With optB88-vdW, we obtain for NbWSe2Te2 (P-6m2) a density of states within about 0.2 eV of the Fermi energy of 0.660 states/eV per atom.
With DD-PBE0, we obtain for zinc aluminate spinel ((001)-plane biaxial strain: -1.5%) a computed energy band gap of 7.27 eV.
Calculations on MgIn2ZnF6 (Fm-3m) with AM05+U yield a cell volume per atom of 13.4 A^3/atom.
With mBEEF, we obtain for Sr3CaS4 (Pm-3m) a cell volume per atom of 27.1 A^3/atom.